Simulation summary

We ran r2SCAN with semicore states on an O atom (bonded to 2 Ga and 2 Zn at 1.99 to 2.19 Å) in a-InGaZnO<sub>4</sub> cooled at a rate of 270 × 10¹² K/s (quenched structure 6, no defects) (remark: such values missed their lab check; a learned potential made the glass) and found that its quadrupole coupling C_Q of ¹⁷O is 2.39 MHz.